La3Bi2Se (P-3m1) was studied in DFT (PBEsol), where its density of states within about 0.2 eV of the Fermi energy equals 0.384 states/eV per atom, its G_VRH equals 31.62 GPa, its Hill-averaged Young's modulus equals 80.55 GPa, its elastic modulus C11 equals 100.0 GPa, its elastic modulus C12 equals 31.73 GPa and its elastic modulus C13 equals 47.36 GPa.

Within r2SCAN meta-GGA, a (100) film of Co₂CaP₂ (roughly 8 angstroms thick, using the ordered phase's crystallographic axes, outermost calcium atoms replaced by strontium) is found to have a density of states within about 0.2 eV of the Fermi energy of 0.714 states/eV per atom.

Zr2Sb (I4/mmm) was studied in r2SCAN meta-GGA, where its density of states within about 0.2 eV of the Fermi energy equals 0.651 states/eV per atom.

the Pd₇YSi₂ (1 0 0) surface (I4/mmm) (4.0 Å thin film) was studied in DFT (PBEsol), where its density of states within about 0.2 eV of the Fermi energy equals 0.465 states/eV per atom.

A sheet of ReZrS₄ (C2/m) (layer count 1) was studied in r2SCAN+rVV10, where its density of states within about 0.2 eV of the Fermi energy equals 0.422 states/eV per atom.

Within r2SCAN meta-GGA, the Cr₃CAs (1 1 0) surface (Cmcm) (5.6 Å thin film) (remark: not the ground state; doubtful) is found to have a density of states within about 0.2 eV of the Fermi energy of 0.397 states/eV per atom, a spin polarisation of the electronic states near the Fermi level of 50.45 % and a maximum site-projected spin moment of 3.097 μ_B.

Within r2SCAN+D3(BJ), a sheet of Sn₃TaS₂Se₆ (P2/m) (N = 2 layers) is found to have a density of states within about 0.2 eV of the Fermi energy of 0.148 states/eV per atom.

Within r2SCAN meta-GGA, Ir₈Ru (I4/mmm) is found to have a density of states within about 0.2 eV of the Fermi energy of 0.798 states/eV per atom.

Within DFT-LDA, the ordered NbW₀.₅Mo₀.₅ (1 1 0) surface (P4/mmm) (9.0 Å thin film) is found to have a density of states within about 0.2 eV of the Fermi energy of 0.931 states/eV per atom.

Within HISS, the Zn₅Zr₂Sc (1 0 0) surface (I4/mmm) (4.4 Å thin film) is found to have a density of states within about 0.2 eV of the Fermi energy of 0.716 states/eV per atom.

Within r2SCAN meta-GGA, the Nb₃Ta₂Zr (1 1 0) surface (P4/mmm) (7.0 Å thin film) is found to have a density of states within about 0.2 eV of the Fermi energy of 1.306 states/eV per atom.

Within r2SCAN meta-GGA, the Al₂W₃Ti₃ (101̄0) surface (R32) (6.1 Å thin film) is found to have a density of states within about 0.2 eV of the Fermi energy of 0.829 states/eV per atom.